Calculated properties

Compound	Symmetry	Theory	Result
Zr3HfSc4	Pmn21	r2SCAN meta-GGA	D(E_F) with spin-orbit interaction 1.20 per eV per atom; cohesive energy with SOC 4.85 eV atom⁻¹
PdSrSb3	Pbcm	r2SCAN+rVV10	D(E_F) with spin-orbit interaction 0.44 per eV per atom
Sc2TaIr9	P4/mmm	r2SCAN meta-GGA	D(E_F) with spin-orbit interaction 0.86 per eV per atom; cohesive energy with SOC 6.78 eV atom⁻¹
Bi2Ti6N	P-3m1	r2SCAN meta-GGA	D(E_F) with spin-orbit interaction 0.85 per eV per atom
PtPd9V2	P4/mmm	r2SCAN meta-GGA	D(E_F) with spin-orbit interaction 0.91 per eV per atom
LaAgAuGe2	I-4m2	r2SCAN meta-GGA	D(E_F) with spin-orbit interaction 0.26 per eV per atom
Mg2HfPd3	Cmmm	r2SCAN meta-GGA	D(E_F) with spin-orbit interaction 0.40 per eV per atom
SnAlPd4Ba2	P-3m1	r2SCAN meta-GGA	D(E_F) with spin-orbit interaction 0.54 per eV per atom
Fr8I3Br4	C2/m	r2SCAN+rVV10	D(E_F) with spin-orbit interaction 0.09 per eV per atom
Mn4AuGeC2	P-6m2	r2SCAN meta-GGA	D(E_F) with spin-orbit interaction 0.45 per eV per atom
Sc3Au2In2	Cmmm	r2SCAN meta-GGA	D(E_F) with spin-orbit interaction 0.53 per eV per atom
Pt2CoSc8	C2/m	r2SCAN meta-GGA	D(E_F) with spin-orbit interaction 0.80 per eV per atom; cohesive energy with SOC 4.90 eV atom⁻¹
SnAg7Se6	R3	r2SCAN meta-GGA	D(E_F) with spin-orbit interaction 0.66 per eV per atom
Ni4Ta3	I4/mmm	r2SCAN meta-GGA	D(E_F) with spin-orbit interaction 0.46 per eV per atom; cohesive energy with SOC 6.11 eV atom⁻¹
CuTeSe2	Cm	r2SCAN+rVV10	D(E_F) with spin-orbit interaction 0.29 per eV per atom
Mn3AcRa4O12	R-3m	r2SCAN+U	D(E_F) with spin-orbit interaction 0.39 per eV per atom
Ba3Au5	Cmcm	r2SCAN meta-GGA	D(E_F) with spin-orbit interaction 0.39 per eV per atom
Pt3La3Si7	Amm2	r2SCAN meta-GGA	D(E_F) with spin-orbit interaction 0.34 per eV per atom; cohesive energy with SOC 5.59 eV atom⁻¹
Ru4Bi3CaO14	C2	r2SCAN meta-GGA	D(E_F) with spin-orbit interaction 0.20 per eV per atom
VMn3Tl3S8	R-3m	r2SCAN meta-GGA	D(E_F) with spin-orbit interaction 0.37 per eV per atom
Ga2Zn2Pt2Mg	R-3m	r2SCAN meta-GGA	D(E_F) with spin-orbit interaction 0.22 per eV per atom
Ga4PtPdSr2	Amm2	r2SCAN meta-GGA	D(E_F) with spin-orbit interaction 0.44 per eV per atom
Sn3Pt4LaSr2	P-4m2	r2SCAN meta-GGA	D(E_F) with spin-orbit interaction 0.45 per eV per atom
SnZnMg4	R-3m	r2SCAN meta-GGA	D(E_F) with spin-orbit interaction 0.38 per eV per atom